Computed values

Ga5PBi3Sb in R3m, #160 by DFT-PBEsol (remark: without LO-TO splitting) -> highest zone-center phonon frequency 322 cm-1
Ga5AlP6 in C222, #21 by DFT-r2SCAN (remark: without LO-TO splitting) -> highest zone-center phonon frequency 448 cm-1
Cs3AuI2 in I4/mmm, on the lattice of Rb3AuI2 by HISS+SOC (remark: without LO-TO splitting) -> highest zone-center phonon frequency 91 cm-1
SnGeSe4 in C2/m, #12, +0.75% equibiaxial strain in (100) by BEEF-vdW (remark: without LO-TO splitting) -> highest zone-center phonon frequency 254 cm-1
Mg3ZnSi2O8 in Cm, +3% uniaxial strain along [001], other dimensions held by DFT-r2SCAN (remark: without LO-TO splitting) -> highest zone-center phonon frequency 837 cm-1
δ′-NbN, +1% equibiaxial strain in (11-20) by DFT-PBEsol (remark: without LO-TO splitting) -> highest zone-center phonon frequency 644 cm-1
CaScAu2Ga2 in P-3m1, #164, under 8 GPa by DFT-PBEsol (remark: without LO-TO splitting) -> highest zone-center phonon frequency 264 cm-1
WGe2 in I4/mmm, #139, -0.5% axial strain in the [110] direction by DFT-PBEsol (remark: without LO-TO splitting) -> highest zone-center phonon frequency 269 cm-1
Cd3Zn3S4Se2 in P3m1, #156 by DFT-PBEsol (remark: without LO-TO splitting) -> highest zone-center phonon frequency 330 cm-1
CaAgSbO4 in I-4, #82 by DFT-PBEsol (remark: without LO-TO splitting) -> highest zone-center phonon frequency 708 cm-1
KTaN2 in I-42d, #122 by PET-MAD-S 1.6 (machine-learned potential) (remark: without LO-TO splitting) -> highest zone-center phonon frequency 941 cm-1
Ta3Mo2 in R-3m by DFT-PBEsol (remark: without LO-TO splitting) -> highest zone-center phonon frequency 237 cm-1
Ti3VAl2C2 in P3m1, #156 by MACE-MPA-0 (machine-learned potential) (remark: without LO-TO splitting) -> highest zone-center phonon frequency 598 cm-1
InGa3P3Sb in P3m1, #156 by DFT-r2SCAN (remark: without LO-TO splitting) -> highest zone-center phonon frequency 365 cm-1
CsRbHgO2 in I4mm, #107 by SevenNet-l3i5+D3(BJ) (machine-learned potential) (remark: without LO-TO splitting) -> highest zone-center phonon frequency 590 cm-1
C5Si3 in Pm, #6 by DFT-r2SCAN (remark: without LO-TO splitting) -> highest zone-center phonon frequency 984 cm-1